Task: estimate the DFT-r2SCAN result for Zn4HfSc3 [P4/mmm].
Answer: formation energy from the elements -0.37 eV atom⁻¹

Q: What does DFT-r2SCAN give for CoPd3Si8 [Pm-3m]?
A: The formation energy from the elements is -0.23 eV atom⁻¹.